When an O atom (bonded to 2 In and 2 Zn; 2.91 Å from the defect) at interstitial H (charge +1; as a hydroxyl; nearest metals Zn at 2.5 Å, Ga at 2.6 Å, In at 2.6 Å, Zn at 2.9 Å and In at 3.1 Å) in amorphous InGaZnO₄ quenched at 270 K/ps is calculated with r2SCAN meta-GGA (remark: such values missed their lab check; a learned potential made the glass), the quadrupole coupling C_Q of ¹⁷O is 3.11 MHz and the field-gradient asymmetry η is 0.74.